DFT results

[r2SCAN+rVV10//rev-vdW-DF2] H/NiSi(111) (Ni/Si termination, I precoverage 5.2 nm⁻²), in-plane cell area 1.16 nm² (remark: the same calculation in rev-vdW-DF2 missed its lab check on clean surfaces): formation energy w.r.t. H₂ gas = -0.20 eV, shift in adsorption energy vs. the clean surface (positive if weaker) = 0.54 eV
[HSE06 hybrid DFT] O_i defect in amorphous In-Ga oxide, cation ratio In:Ga = 2:1, where, in charge state 0, a peroxide bond joins an O bound to Ga (2.07 Å) and In (2.31, 2.55 Å) with an O bound to In (2.14, 2.19 Å), E_F at the conduction band bottom, referenced to half the energy of O₂ (remark: a learned potential made the glass; not checked against measurements, and a related check on crystals missed; a single hole may be bound too weakly; one site in one model): formation energy of the defect in the -1 charge state = 0.55 eV
[HISS] near-interface H_i at the GaN(0001)/Al₂SiO₅ interface, 2.8 Å into a-Al₂SiO₅, interface 2 = N-face (0001̄) GaN in contact with Al₂SiO₅, 1 O bonding in the +1 charge state, 1 Al bonding in the -1 charge state, Fermi energy at the GaN VBM, H₂ molecules as reference (remark: one site in one model; its depth differs with its charge; not checked against measurements): formation energy, charge state +1 = -2.80 eV
[RPBE//rev-vdW-DF2] CH3O adsorbed on Rh(111) precovered with 1.9 acac per nm², 1.57 nm² cell, acac: acetylacetonate (remark: the same calculation in rev-vdW-DF2 missed its lab check on clean surfaces): formation energy w.r.t. CH₄(g) + H₂O(g) + H₂(g) = 1.76 eV
[optB88-vdW//rev-vdW-DF2] Hf(cyclo[CCHCHCHCH])Cp adsorbed on Hf/N-terminated HfN(100) (remark: the same calculation in rev-vdW-DF2 missed its lab check): reaction energy of formation from solid hafnium, gaseous CH₄ and gaseous H₂ = 8.46 eV
[HISS] H_i near the Al₂O₃/InAs(001) interface with In termination, 2.0 Å into the InAs from interface 2, the lower cation-terminated (001) face of InAs against Al2O3, bonded to 1 As at charge +1, bonded to 1 In at charge -1, Fermi level at the VBM of InAs, against H2 molecules (remark: one site in one model; includes a wider rearrangement of the stack; not converged with the cell's size; not checked against measurements): formation energy, charge state +1 = -0.93 eV
[optB88-vdW//rev-vdW-DF2] SiClOCH3 adsorbed on Si-terminated ZrSi2(021) (axes c < a < b) (remark: the same calculation in rev-vdW-DF2 missed its lab check): ΔE_form against gas-phase CH₄, H₂O, SiH₄, HCl and H₂ = -1.52 eV
[r2SCAN+rVV10//rev-vdW-DF2] CH₂CH₂I adsorbed on Ir(111) with a precoverage of 7.8 CO nm⁻², in-plane cell area 1.03 nm² (remark: the same calculation in rev-vdW-DF2 missed its lab check on clean surfaces; the layer rearranges into a higher form than its reference, and a lower one may exist): formation energy w.r.t. CH₄(g) + HI(g) + H₂(g) = 1.28 eV, shift in adsorption energy vs. the clean surface (positive if weaker) = 0.94 eV
[HISS] indium substituting for hafnium near the interface of amorphous HfO₂ on amorphous InGa₃Zn₂O₈, 2.2 Å from interface 2 into the amorphous HfO₂ layer, 6 O neighbours, Fermi level at the valence-band maximum of amorphous InGa₃Zn₂O₈, elemental references tetragonal In and hcp Hf (remark: one site in one model; a hybrid's energy for a metal is a doubtful reference; not checked against measurements): formation energy, charge state +1 = 6.08 eV, formation energy, charge state 0 = 8.03 eV, formation energy, charge state -1 = 9.45 eV
[RPBE//rev-vdW-DF2] W(CH₃)Br₄ adsorbed on the W(110) surface (remark: the same calculation in rev-vdW-DF2 missed its lab check; some starts fell apart, so it may be short-lived): ΔE_f [W(s), HBr(g), CH₄(g), H₂(g) reference] = -2.98 eV
[r2SCAN+rVV10//rev-vdW-DF2] SiH₂CH₃ adsorbed on the CH₃O-precovered Si-terminated NbSi₂(101̄2) surface (7.8 CH₃O/nm²), in-plane cell area 1.53 nm² (remark: the same calculation in rev-vdW-DF2 missed its lab check on clean surfaces; the surface itself rearranges; an adsorbed state may be short-lived): formation energy w.r.t. CH₄(g) + SiH₄(g) + H₂(g) = 0.52 eV, shift in adsorption energy vs. the clean surface (positive if weaker) = 1.41 eV
[r2SCAN meta-GGA] interstitial O near the interface of amorphous HfO2 on amorphous In3GaZn2O8, 5.1 Å into the amorphous HfO2 from interface 1, bonded to 2 Hf + 1 O at charge 0, bonded to 3 Hf at charge -2, Fermi level at the VBM of amorphous In3GaZn2O8, against O2 molecules (remark: one site in one model; includes a wider rearrangement of the stack; not checked against measurements): formation energy, charge state -1 = 0.80 eV
[HSE06 hybrid DFT] interstitial F near the interface of amorphous HfO2 on amorphous InGaZnO4, 5.0 Å into the amorphous InGaZnO4 from interface 2, bonded to 1 In + 1 Zn at charge -1, Fermi level at the VBM of amorphous InGaZnO4, against F2 molecules (remark: one site in one model; not checked against measurements): formation energy, charge state -1 = 0.07 eV
[HISS] H_i defect in amorphous In-W oxide, cation ratio In:W = 14:1, site average, E_F at the conduction-band edge, referenced to ½H₂ (remark: a learned potential made the glass; not checked against measurements; single trapped electrons weren't searched, and may be lower in hybrids; some of its traps are shallow in r2SCAN, and may ionise in a larger cell): formation energy of the defect in the -1 charge state = 0.41 eV
[RPBE//rev-vdW-DF2] SiH₃SiHSiH₃_ad on the CoSi(100) facet terminated by both Co and Si and already bearing CO at a surface density of 3.4 nm⁻², in-plane cell area 1.17 nm² (remark: the same calculation in rev-vdW-DF2 missed its lab check on clean surfaces; an adsorbate has partly split): reaction energy of formation from gaseous SiH₄ and gaseous H₂ = -1.56 eV, shift in adsorption energy vs. the clean surface (positive if weaker) = 0.60 eV
[optB88-vdW//rev-vdW-DF2] Ti(cyclo[CCHCHCHCH])Cp adsorbed on Si/Ti-terminated Ti5Si3(0001) (remark: the same calculation in rev-vdW-DF2 missed its lab check; the program warned about an electronic state; an adsorbate's ring lies on the surface, and has nearly left its metal): reaction energy of formation from solid titanium, gaseous CH₄ and gaseous H₂ = 7.41 eV